DFT results

Compound; Symmetry; Case; Functional; Remark; Result
monoclinic ZrO2; P2_1/c; point defect N_i, total magnetic moment 0 μB for q = +5 and 1 μB for q = +4, metastable configuration at q = +5; DD-r²SCAN; "a lower electronic state was found; one charge is never the lowest (negative U); an unsure charge correction; such values missed their lab check"; vertical emission energy if radiative (electron capture at charge +5) 3.77 eV
c-Si; -; S_Si-Zn_Si pair, net spin moment: 1 μB for charge +1, 0 μB for charge 0; HISS; such values missed their lab check; "vertical emission energy if radiative (electron capture at charge +1) 1.07 eV; vertical photoionization energy (hole release from charge +1) 0.34 eV"
baddeleyite-type HfO2; -; Si_Hf-Vac_O pair, oxygen site having 3 hafnium neighbours, mean distance 2.08 Å, excess of spin-up over spin-down worth 0 μB at charge -2 and 1 μB at charge -3, charge -3 relaxed to a metastable form; DD-r²SCAN; "a lower electronic state was found; it has rearranged away from the named sites; one charge is never the lowest (negative U); the host also self-traps holes; such values missed their lab check"; vertical emission energy if radiative (hole capture at charge -3) 4.77 eV
HfZrO4; Pc; Fe on Hf's site, net spin 4 μB at charge +2 and 5 μB at charge +1, in a metastable form at charge +1; HISS; "the same atoms are lower as another defect; a lower electronic state was found; such values missed their lab check"; vertical emission energy if radiative (electron capture at charge +2) 4.36 eV